- Al₃Ag₅F₁₄ (P4/mnc, #128): r2SCAN+D4 ΔEf -2.7 eV per atom
- Y2RuCu (Fm-3m): r2SCAN ΔEf -0.3 eV per atom
- Al₄CuRaSi₂ (R3̄m, #166): r2SCAN ΔEf -0.2 eV per atom
- CaAg2SiS4 (I222): r2SCAN+rVV10 ΔEf -1.0 eV per atom
- Co₃YGeB (P6/mmm, #191): r2SCAN ΔEf -0.4 eV per atom
- Zr5N2 (C2/c): r2SCAN ΔEf -1.2 eV per atom
- IrSrSb (P2₁3, #198): r2SCAN ΔEf -0.7 eV per atom
- Li2AgMg2In3S8 (P-4): r2SCAN ΔEf -1.1 eV per atom
- ZnCdTe₂ (I4̄2d, #122): r2SCAN ΔEf -0.6 eV per atom
- Ba2Y2Sc6In4O3 (I4mm): r2SCAN ΔEf -1.5 eV per atom
- CsPd9Te4 (I4/mcm): r2SCAN ΔEf -0.3 eV per atom
- Co₃₂Si₁₅B (Pm, #6): r2SCAN ΔEf -0.3 eV per atom
- Al2SiB2 (P63mc): r2SCAN ΔEf 0.0 eV per atom
- La2YMgO5Cl (P21/c): r2SCAN+rVV10 ΔEf -3.5 eV per atom
- Hf₃Te (P4/nmm, #129): r2SCAN+rVV10 ΔEf -0.4 eV per atom
- VTi₃C₃N (Pm3̄m, #221): r2SCAN ΔEf -1.1 eV per atom
- Pt₇Rh₉Ta₄ (P4/mmm, #123): r2SCAN ΔEf -0.6 eV per atom
- Zn₃Si₇P₆ (I4̄3m, #217): r2SCAN ΔEf -0.3 eV per atom
- Ni₂Cs₂C₆O₁₅ (P3̄1c, #163): r2SCAN+U ΔEf -1.6 eV per atom
- Zn₁₂Mg₄AcNaN₁₂ (P1, #1): r2SCANh ΔEf -0.3 eV per atom
- CuLi₃Cs₂Te₃ (C2/m, #12): HSE06+D3 ΔEf -1.0 eV per atom
- V₅Si₁₂ (C2, #5): r2SCAN ΔEf -0.2 eV per atom
- Hf₂₃AuO₄₈ (Imm2, #44): r2SCAN ΔEf -3.6 eV per atom
- SnHf₃ (P6₃/mmc, #194): PBEsol ΔEf -0.3 eV per atom